Computed values

With VASP (PBEsol, Makov-Payne), we obtain for F (CN = 3) neighboring Sn in the HfO2 lattice with Δμ(O) set to −2 eV a thermal ionization energy of the first trapped electron of 0.872 eV, an E_rel (first electron) of 1.07 eV, an optical trap depth of the first electron of 1.94 eV and an Eb of 0.0368 eV.